lithium bromide (LiBr) (P63/mmc) by DFT (r2SCAN) -> heat of formation -1.82 eV/atom [experiment: LiBr (NaCl type, Fm-3m): formation enthalpy = -83.9 kcal/mol (298 K)]